Calculated properties

Q: What does rev-vdW-DF2 give for the transition state for diffusion of N into the Ru(10-11) surface (the most weakly bound atom of an adsorbed layer of 4.5 N atoms/nm² (3 per cell), with the others left on the surface, between its most stable site up to 2.15 Å deep and that 2.15 to 4.3 Å deep)?
A: The vibrational frequency of N in the fixed host (lower of two modes across the path) is 740 cm⁻¹ and the vibrational frequency of N in the fixed host (higher of two modes across the path) is 763 cm⁻¹.